At the LDA level, the neutral Ga_In defect in InGa3Se4 (Pmm2) (supercell size: 32 atoms) shows a calculated HOMO-LUMO gap of 0.114 eV.
At the vdW-DF3-opt1 level, a film with its surfaces parallel to the (001) planes of CdSn4Se5 (slab thickness ca. 15 Å, Miller indices {100} referred to the underlying cubic lattice) shows a density of states within about 0.2 eV of the Fermi energy of 0.150 states/eV per atom.
At the PET-OMat-S (machine-learned potential) level, TiCoGe (Pnma) shows an elastic Debye temperature θD of 442.7 K.
According to PET-OMAD-S (machine-learned potential), the In_Ta defect in TaRe3S4Te4 (R3m) (sublattice concentration 1/4) has an energy of substitution of 2.68 eV.